First-principles data

Within optB88-vdW//rev-vdW-DF2, CHCCHCCO_ads on rhodium (100) (remark: the same calculation in rev-vdW-DF2 missed its lab check) is found to have an adsorption energy E_ads (negative = bound) of -5.60 eV and a formation energy E_f with respect to gaseous CH₄, H₂O and H₂ of 5.27 eV.

clean monoclinic HfO₂(001) substrate after W(CO)₆ adsorption (coverage 0.95 × 10¹⁴ cm⁻², molecular state) was studied in RPBE-D3//r²SCAN+rVV10 (remark: not checked against measurements; the surface is metastable, as it has a lower form; a bond of the surface opens), where its adsorption energy (negative if bound) equals -1.29 eV.

Within rev-vdW-DF2, CH3OH adsorbed on Ru(0001) precovered with 1.9 chd per nm² (1.59 nm² cell, chd: 1,3-cyclohexadiene) (remark: this method missed its lab check on clean surfaces) is found to have an adsorption energy E_ads (negative = bound) of -0.67 eV.